Within r2SCAN+rVV10, the band of the torsion of OH bonded to Si (one mode per cell) at the reacting site after the step Hf-O-H* + ZrCl4 → Hf-O-ZrCl3* + HCl (earlier: HfCl4 binds at O-H and loses Cl as HCl, then H2O replaces the grafted group's Cl with OH, releasing HCl (three times)) on OH-terminated α-cristobalite SiO₂(101) with 4.9 single Si-OH groups per nm² (cell area 1.6 nm²) (remark: the product may have lower forms; less sure, as it couples to atoms that were held) is found to have a portion of the band attributable to the stated motion of 49 %. the reaction TiCpCl3* → TiCl3* + (Cp)* on Al-terminated Al3Ti(110) precovered with 17.1 Al per nm² (1.4 nm² cell) was studied in r2SCAN+rVV10//rev-vdW-DF2 (remark: the same calculation in rev-vdW-DF2 missed its lab check on clean surfaces' barriers; the barrier may be too high, as the path starts above the reactants' lowest state; DFT didn't follow the whole path), where its ETS − EIS, with the adsorbed reactant as initial state equals 1.59 eV and its energy of the activated complex relative to the reactant in the gas phase equals 0.72 eV.